Calculated properties

Q: What does PBEsol on HSE06 geometries give for the complex formed by titanium incorporated on the hafnium sublattice and barium incorporated on the hafnium sublattice in monoclinic hafnium oxide (P21/c, No. 14) (charge -1, spin 1/2, about C1 symmetry, nucleus: Ba with 8 O at 2.37 to 3.14 Å, part of the defect, 4.39 Å from the atom with the most spin) (remark: this charge is never the stable one)?
A: The ¹³⁷Ba quadrupole coupling constant CQ is -116 MHz and the Voronoi spin population of the atom is 0.015 electrons.